Calculations on thermal ALD of WSi2 on Si-terminated tetragonal WSi2(112) using WOF4 and then SiH2Cl2 (doses: 10 Pa for 2 s then 100 Pa for 10 s, with 5 s purges) with a mean-field microkinetic model on RPBE//rev-vdW-DF2 (worse than guessing on published processes) (remark: this model missed its lab check; some by-products' volatility is assumed; saturation is unsure, as dense layers rebuild the surface; no growth of WSi2; that may be false, as this functional puts deposition too far uphill) yield a net Si growth per cycle (100 °C) of 0.00 atoms/nm², a net W growth per cycle (100 °C) of 0.00 atoms/nm², a net Si growth per cycle (200 °C) of 0.00 atoms/nm², a net W growth per cycle (200 °C) of 0.00 atoms/nm², a net Si growth per cycle (300 °C) of 0.00 atoms/nm² and a net W growth per cycle (300 °C) of 0.00 atoms/nm². Calculations on thermal ALD of TiSi2 on Si-terminated C54-TiSi2(111) from Ti(CH3)2Cp2, then SiHCl3, then H2 (doses: 10 Pa for 2 s then 100 Pa for 10 s then 100 Pa for 10 s, with 5 s purges) with a mean-field microkinetic model on r2SCAN+rVV10//rev-vdW-DF2 (worse than guessing on published processes) (remark: this model missed its lab check; the model has no sink for the precursor's carbon, so any that stays limits growth; saturation is unsure, as dense layers rebuild the surface; no growth of TiSi2, with solid C favoured; that may be false, as this functional puts deposition too far uphill) yield a net Si growth per cycle (100 °C) of 0.00 atoms/nm² and a net Ti growth per cycle (100 °C) of 0.00 atoms/nm².